Simulation summary

| Crystal | System | Method | Remark | Computed mean energy of the majority-spin impurity band in the gap (above the valence band edge) [eV] | Computed bottom of the majority-spin impurity band in the gap (above the valence band edge) [eV] | Computed top of the majority-spin impurity band in the gap (above the valence band edge) [eV] | Filling of the majority-spin impurity band in the gap [%] | Share on In of the majority-spin impurity band in the gap [%] | Share on In's neighbors of the majority-spin impurity band in the gap [%] |
|---|---|---|---|---|---|---|---|---|---|
| 3C-SiC (F-43m) with In on 0.926% of the Si sites (4.5×10²⁰ cm⁻³) | periodic array of neutral dopants, at the undoped r2SCAN lattice, no spin-orbit coupling | TASK on r2SCAN geometries | not checked against measurements; its carriers are neither clearly free nor bound; the valence band edge is ill-defined | 0.06 | 0.03 | 0.11 | 71 | 8 | 20 |